Calculated properties

- amorphous In-Zn oxide (In:Zn = 2:1), Zn atom (bonded to 4 O; 2.34 Å from the defect) at an O vacancy (charge +2; the missing O was bonded to 1 In and 3 Zn; nearest metals Zn at 1.9 Å, Zn at 2.3 Å, Zn at 2.4 Å, In at 2.5 Å and In at 3.3 Å): HSE06 on r2SCAN geometries (remark: such values missed their lab check; a learned potential made the glass) ⁶⁷Zn NMR quadrupolar coupling parameter C_Q 22.8 MHz
- reaction Ni(CH2CHCH2)(Cp)* → Ni(CH2CCH2)(Cp)* + H* on Ni-terminated δ-Ni2Si(100) (axes b < a < c) precovered with 13.4 Si per nm², 1.05 nm² of surface per periodic cell: optB88-vdW//rev-vdW-DF2 (remark: the same calculation in rev-vdW-DF2 missed its lab check on clean surfaces' barriers; the surface itself rearranges) transition-state energy relative to the adsorbed reactant 2.54 eV, energy of the activated complex relative to the reactant in the gas phase 0.21 eV
- the reaction AlH2(dmap)* → AlH2* + dmap* on Ni(111), dmap: 1-dimethylamino-2-propoxide: harmonic transition-state theory on r2SCAN+rVV10//rev-vdW-DF2 (remark: the same calculation in rev-vdW-DF2 missed its lab check on barriers; only an estimate, as no saddle converged; a reactant or product has no intact minimum; further bonds break past the saddle) base-10 logarithm of the forward reaction rate constant in s⁻¹ at 200 °C -5.0, base-10 logarithm of the forward reaction rate constant in s⁻¹ at 300 °C -1.9, base-10 logarithm of the forward reaction rate constant in s⁻¹ at 400 °C 0.3, log10 of the reactive sticking coefficient at 300 °C 0.0
- GaN, interstitial Pt, charge +1, spin 1/2, about C1 symmetry, nucleus: Pt with 3 N at 1.95 to 2.45 Å and 5 Ga at 2.23 to 2.67 Å, part of the defect and with the most spin: DD-PBE0 on HSE06 geometries atomic spin population (Voronoi partitioning) 0.336 electrons
- amorphous gallium-zinc oxide (1:1 Ga:Zn), O atom (bonded to 2 Ga and 1 Zn; to 1 Ga and 2 Zn without the defect; 3.66 Å from the defect) at an O vacancy (charge +2; the missing O was bonded to 4 Zn; nearest metals Zn at 2.3 Å, Zn at 2.5 Å, Zn at 2.7 Å, Zn at 2.7 Å and Ga at 3.3 Å): HSE06 on r2SCAN geometries (remark: such values missed their lab check; a learned potential made the glass) ¹⁷O C_Q 4.10 MHz
- RuTi [Pm-3m, cubic], Zr substitutional on Ru: DFT (r2SCAN) (remark: not checked against measurements; may not be converged with the cell's size) dissolution energy of Zr with elemental bulk Zr and Ru as reference states 3.14 eV
- gaseous GeCl3NHN(CH3)2: ωB97X-D3(BJ) dipole moment 3.42 D
- Si2CN4 [Aea2, orthorhombic], Fe substitutional on C: r2SCAN with HSE06 band edges (remark: the carriers may be the host's own; a charge may not be stable; this method missed its lab check) lowest value of q among the stable charge states -3 e
- a 5-atom Al cluster on bare InP(110), lowest form found, unreacted with the surface: rev-vdW-DF2 (remark: the same calculation in r2SCAN+rVV10 missed its lab check; may include a change of the surface itself; the intact adatom is only metastable; rests on an intact structure that is metastable against reacting with the surface; the flat form isn't level) cluster binding energy per atom vs. separated adatoms on the surface (positive = bound) 0.41 eV, reaction energy for cluster(N) → cluster(N−1) + isolated adatom, all adsorbed 0.51 eV
- SiH3(NMe2) adsorbed on GaAs(100)-(2×2), ending in As-S pairs, undissociated, 0.78 molecules/nm²: r2SCAN+rVV10 adsorbate charge state from Bader charge analysis (net charge, electron gain negative) 0.04 e, VL shift upon adsorption -0.49 eV
- the reaction N2H4* → 2 NH2* on Mo(321) precovered with 2.4 (Cp) per nm², 1.67 nm² cell: optB88-vdW//rev-vdW-DF2 (remark: the same calculation in rev-vdW-DF2 missed its lab check on clean surfaces' barriers; the layer has a lower arrangement that the search missed; the clean surface's cell may differ in width) difference in gas-referenced transition-state energy between the covered and clean surfaces (covered − clean) 0.48 eV
- a-ZrO2 on a-Al2O3, O atom (bonded to 1 Al at 1.75 Å and 2 Zr at 2.09 to 2.13 Å; 2.3 Å from the defect's centre; 0.4 Å into the amorphous Al2O3 from the interface) at an O vacancy (charge 0; 2.0 Å into the amorphous Al2O3 from the interface) in a stack: HSE06 ΔSCF (remark: atoms' shifts narrowly missed their lab check; one small model of the interface; includes this model's interface dipole) EB − ⟨EB⟩ for O 1s (average taken inside the amorphous ZrO2 without the defect) 0.60 eV